DFT results

double perovskite Ba2MgTeO6 / r²SCAN / shear modulus: 80 GPa / Young's modulus: 198 GPa
MnCo2B2 in Cmmm / r²SCAN / shear modulus: 130 GPa / Young's modulus: 322 GPa
Fe2Ti8O19 in C2/m / r2SCAN+U / shear modulus: 103 GPa / Young's modulus: 268 GPa
GaGe2Sb in Pmma / r2SCAN+rVV10 / shear modulus: 38 GPa / Young's modulus: 94 GPa